crystal & symmetry & system & theory & remark & highest zone-center phonon [cm⁻¹] \\
\hline
C12H14N4O6Zn & P-1 & at 1 GPa & rVV10 & without LO-TO splitting & 3269 \\
Sc$_{3}$Mn$_{2}$Pd & P4/mmm & - & MACE-MPA-0 (machine-learned potential) & without LO-TO splitting & 187 \\
Be$_{4}$FeSi & F$\bar{4}$3m & - & AM05 & without LO-TO splitting & 974 \\
Hf$_{8}$NiAg$_{3}$ & P4/mmm & - & PET-OMat-S (machine-learned potential) & without LO-TO splitting & 162 \\
NbCoSi & F$\bar{4}$3m & - & LDA & without LO-TO splitting & 343 \\
KrF3 & P21/c & at 1.5 GPa & HSE06+D3(BJ) & without LO-TO splitting & 614 \\
La$_{3}$Si$_{2}$C$_{2}$ & I4/mmm & - & GGA-PBEsol & without LO-TO splitting & 746 \\
TiSiC$_{2}$ & P$\bar{4}$m2 & - & r²SCAN & without LO-TO splitting & 774 \\
La5SbBi4 & I4/m & - & MACE-MPA-0 (machine-learned potential) & without LO-TO splitting & 115 \\
LiAl$_{2}$B$_{6}$ & P6/mmm & - & GGA-PBEsol & without LO-TO splitting & 911 \\
Nb4Mo3Ru2 & P-3m1 & - & GGA-PBEsol & without LO-TO splitting & 232 \\
CTe$_{2}$ (carbon ditelluride) & Pbcn & 2 GPa & PET-MAD-S 1.6+D3(BJ) (machine-learned potential) & without LO-TO splitting & 1040 \\
La$_{2}$AsTe & Cmme & - & GGA-PBEsol & without LO-TO splitting & 175 \\
ScSiO & R$\bar{3}$m & - & HSE & without LO-TO splitting & 501 \\
Zr5In2Sn & I4/mmm & - & SevenNet-l3i5 (machine-learned potential) & without LO-TO splitting & 168 \\
MgCuSb & P6$_{3}$/mmc & - & PET-MAD-S 1.6 (machine-learned potential) & without LO-TO splitting & 218 \\
Sr$_{2}$Rh$_{2}$Co & Immm & - & PET-OMat-S (machine-learned potential) & without LO-TO splitting & 200 \\
AgRu$_{2}$Al$_{3}$In & Amm2 & - & PET-OMAD-S (machine-learned potential) & without LO-TO splitting & 399 \\
4H-germanium carbide & P6$_{3}$mc & - & GGA-PBEsol & without LO-TO splitting & 771 \\
SbGaS$_{2}$Se & Cmc2$_{1}$ & - & MACE-MPA-0+D3(BJ) (machine-learned potential) & without LO-TO splitting & 336 \\
PuSi$_{3}$ & Pm$\bar{3}$m & - & LDA & not the ground state; without LO-TO splitting & 303 \\
K$_{2}$Mg$_{2}$SbBi & P4mm & - & PET-OMAD-S (machine-learned potential) & without LO-TO splitting & 249 \\
MgZr$_{4}$N$_{5}$ & I4/m & - & PET-OMat-S (machine-learned potential) & without LO-TO splitting & 517 \\
MnCo$_{2}$Fe$_{9}$ & P4/mmm & - & MEAM (force field) & without LO-TO splitting & 253 \\